DFT results

[r²SCAN] Rh6Ti5Mg (space group Immm): density of states at the Fermi level = 1.00 per eV per atom
[r²SCAN] Ni7Sc3P4 (space group C2/m): density of states at the Fermi level = 0.54 per eV per atom